Computed values

Mg2Cd2ZnTe5 (space group Imm2) was studied in DFT-HSE06, where its lowest photon energy hν with α ≥ 10 μm⁻¹ equals 3.183 eV, its reflectivity at 589 nm equals 21.57 %, its RI at 589 nm equals 2.735, its extinction coefficient κ (λ = 589 nm) equals 0.001, its RI at 193 nm equals 2.084 and its extinction coefficient κ (λ = 193 nm) equals 2.052.